Compound, Space group, System, Functional, Remark, Top optical phonon [cm⁻¹]
VRu2Hg, Fm-3m, at 10 GPa, DFT-HSE06, without LO-TO splitting, 222
K2SeCl4, "I4/mmm, tetragonal", -, vdW-DF2, without LO-TO splitting, 232
SrAgSCl, "P4/nmm, tetragonal", -1.2% [001] uniaxial strain, DFT-PBEsol, without LO-TO splitting, 267
1T-HfSe2, -, "under uniaxial strain of +1.6% in the [1-100] direction, other dimensions fixed", rev-vdW-DF2, without LO-TO splitting, 219